HSE run on BaAu₂F₈ in I4̄ finished: computed minimum direct band gap = 4.79 eV, computed band gap with SOC = 4.60 eV, computed minimum vertical band gap in the presence of SOC = 4.60 eV
HSE run on V₂SiTe₄ in P2₁/c finished: computed minimum direct band gap = 1.26 eV, computed band gap with SOC = 1.18 eV
r2SCAN+U+rVV10 run on KPbCoBr5 in C2/c finished: computed minimum direct band gap = 2.65 eV, computed band gap with SOC = 2.47 eV
HSE run on GdOF in P4/nmm finished: computed minimum direct band gap = 6.67 eV
HSE run on MgZrWO₆ in P4₂nm finished: computed minimum direct band gap = 3.86 eV, computed band gap with SOC = 3.83 eV, computed minimum vertical band gap in the presence of SOC = 3.83 eV
HSE run on Rb₂SiS₄ in C2/m finished: computed minimum direct band gap = 3.62 eV, computed band gap with SOC = 3.60 eV
HSE run on LiO₂ in Pbca finished: computed minimum direct band gap = 2.27 eV
HSE run on Rb₂NiFeS₄ in Fddd finished: computed minimum direct band gap = 1.29 eV
HSE run on BaMgSe₂ in Cmcm finished: computed minimum direct band gap = 2.97 eV, computed band gap with SOC = 2.72 eV
HSE run on KH2SCl in Pmma finished: computed minimum direct band gap = 5.70 eV, computed band gap with SOC = 5.66 eV
HSE run on RbCo5S8 in C2/m finished: computed minimum direct band gap = 1.65 eV, computed band gap with SOC = 1.26 eV
r2SCAN+U run on BaZnMn₂F₈ in P2/m finished: computed minimum direct band gap = 3.77 eV
HSE run on FePtCl₆ in C2/c finished: computed minimum direct band gap = 2.14 eV, computed band gap with SOC = 2.18 eV
HSE run on MnSc₂O₄ in Fd3̄m finished: computed minimum direct band gap = 4.61 eV
r2SCAN+rVV10 run on Rb₂BeBr₄ in P2₁/m finished: computed minimum direct band gap = 5.15 eV
HSE run on Li4CrF6 in P21/c finished: computed minimum direct band gap = 4.59 eV
HSE run on C₇H₄N₃OTl in P1̄ finished: computed minimum direct band gap = 2.95 eV, computed band gap with SOC = 2.86 eV, computed minimum vertical band gap in the presence of SOC = 2.91 eV
HSE run on CuScSnTe₂Se in Cmcm finished: computed minimum direct band gap = 1.48 eV, computed band gap with SOC = 1.10 eV, computed minimum vertical band gap in the presence of SOC = 1.34 eV
HSE run on KPuF₄ in P4/mmm finished: computed minimum direct band gap = 3.65 eV
r2SCAN+U run on CuWO4 in P21/c finished: computed minimum direct band gap = 1.71 eV, computed band gap with SOC = 1.69 eV [experiment: CuWO4 (phase not stated): band gap 2.3 eV (approximate, n-type)]
HSE run on C₂₆H₃₉Cl₂N₂O₄Y in C2 finished: computed minimum direct band gap = 4.05 eV, computed band gap with SOC = 4.05 eV
HSE run on KTlSnF6 in P-31c finished: computed minimum direct band gap = 5.74 eV, computed band gap with SOC = 5.46 eV, computed minimum vertical band gap in the presence of SOC = 5.60 eV
HSE run on BaSrZrS₄ in I4mm finished: computed minimum direct band gap = 1.49 eV, computed band gap with SOC = 1.22 eV
HSE run on TlScSiS₄ in P2₁/m finished: computed minimum direct band gap = 2.97 eV, computed band gap with SOC = 2.87 eV, computed minimum vertical band gap in the presence of SOC = 2.89 eV